{"compound": "hydroxylated α-cristobalite SiO2(101) (single silanols, 4.9 OH/nm²)", "system": "band of the C-C stretch of CH bonded to two C and Ru (mixed with the bend of CH bonded to two C and Ru; the higher in wavenumber of 2 such; 2 modes per cell) at the reacting site before the step O-Ru(C5H5)* + H2O → O-Ru(OH)* + CpH (earlier: RuCp2 binds at O-H and loses Cp as CpH), simulation cell of 1.6 nm²", "method": "PBEsol", "remark": "not checked against measurements", "IR band intensity per simulation cell (electric field along the surface normal) [km/mol]": 0.4}
{"compound": "clean Si(001)-2×1", "system": "band of the symmetric Sn-H stretch of SnH2 bonded to Ge (one mode per cell) at the reacting site after the step SnH4(g) → SnH3* + H* (at neighbouring atoms of two dimers in one row (bare Si and bare Ge)), 2.4 nm² cell", "method": "PBEsol", "remark": "not checked against measurements; the product may have lower forms; rough, from few k-points", "integrated IR absorption intensity per cell, summed over both in-plane polarisations [km/mol]": 150}